Computed values

| compound | system | functional | remark | result |
|---|---|---|---|---|
| AlH(CH3)2* dissociation to Al(CH3)2* and H* on the Al/Ir-terminated IrAl(110) surface at a preadsorbed CH3 coverage of 7.8 nm⁻² | in-plane cell area 1.02 nm² | rev-vdW-DF2 | this method missed its lab check on clean surfaces' barriers; an adsorbed state may be short-lived; the surface itself rearranges; the layer rearranges into a higher form than its reference, and a lower one may exist | Ea from the adsorbed reactant 0.84 eV; activation energy of the reverse reaction from the separately adsorbed products 1.35 eV |
| polar Pca2₁ Hf0.5Zr0.5O2 with cation-site La and anion-site Cl fractions of 6.25% and 3.12% respectively | 0 GPa, Hf15Zr15La2O62Cl2 quasirandom supercell, single configuration, single domain, 1-axis on the long axis, 3-axis on the polarization vector as defined from cubic fluorite | HSE06 | not checked against measurements | C44 79 GPa; C55 78 GPa; C66 114 GPa |